Simulation summary

rutile TiO2 in P42/mnm, -1.5% biaxial strain in the (001) plane by Buckingham (force field) => energy relative to the unstrained cell 6.676 meV/atom, mean in-plane stress, positive in tension -7.197 GPa
Cd4As2S in P3m1, -1% biaxial strain in the (0001) plane by MACE-MPA-0 (machine-learned potential) => energy relative to the unstrained cell 1.510 meV/atom, mean in-plane stress, positive in tension -0.805 GPa
AuCuIn in Cmcm, +1% biaxial strain in the (001) plane by PET-MAD-S 1.6 (machine-learned potential) => energy relative to the unstrained cell 1.220 meV/atom, mean in-plane stress, positive in tension 1.123 GPa
Si3C in P3m1, +2.4% biaxial strain in the (0001) plane, other dimensions held by SevenNet-0 (machine-learned potential) (remark: doubtful: it relaxed to a cell whose proportions differ from the given one's by over 8%) => energy relative to the unstrained cell 8.453 meV/atom, mean in-plane stress, positive in tension 3.712 GPa